* Au on Pd(100) at −2% strain, at 470 K and 100 ML/s: PBE hop and exchange barriers with kinetic Monte Carlo fraction of atoms exchanged into the seed layer 0.0 %
* Rh epilayer grown at 0.5 monolayers/s on a (100)-oriented Rh substrate at 600 K: PBE hop and exchange barriers with kinetic Monte Carlo fraction of atoms exchanged into the seed layer 0.0 %